* Ti2Nb3N5 [C2/m], +1% uniaxial strain along [100]: DFT-PBEsol N(E) within ~0.2 eV of E$_F$ 0.423 states/eV per atom, energy relative to the unstrained structure 0.903 meV/atom, longitudinal stress in uniaxial tension (+) or compression (−) 3.094 GPa
* LiAl$_5$S$_8$ [F$\bar{4}$3m, No. 216]: PET-OMat-S+D3(BJ) (machine-learned potential) (remark: without LO-TO splitting) top zone-centre optical mode 517 1/cm
* Ba2RuSnO6 [C2/m], on the lattice of Sr2RuSnO6: WC N(E) within ~0.2 eV of E$_F$ 0.420 states/eV per atom, spin polarization P close to the Fermi level -95.17 %, largest single-site spin moment (m$_{max}$) 1.333 Bohr magnetons
* Sn$_2$HfGeSi$_2$N$_8$ [Pm, No. 6], +0.8% biaxial strain parallel to (001): PET-OMAD-S (machine-learned potential) energy relative to the unstrained structure 1.272 meV/atom, ⟨σ$_∥$⟩ (tension positive) 1.838 GPa
* bismuth antimonate [P2$_1$/c, No. 14]: PBE+D3(BJ) conduction-band effective mass 0.50 m_0
* As$_2$SeTe$_2$ [C2/m, No. 12]: PBE+D3(BJ) enthalpy of formation 0.00 eV per atom
* ordered Bi$_2$S$_{1.5}$Te$_{1.5}$ [R3m, No. 160], under biaxial strain of +1% in the (0001) plane, other dimensions fixed: PBE+D3(BJ) mean nearest-neighbour distance 2.965 Å, shortest S nearest-neighbour distance 2.785 Å, longest S–X distance (X = first-shell neighbor) 3.018 Å
* BaSrFe$_4$Se$_6$ [Amm2, No. 38], non-spin-polarized: DFT-PBE (remark: doubtful) energy relative to the ferromagnetically initialized state 120.6 meV per Fe atom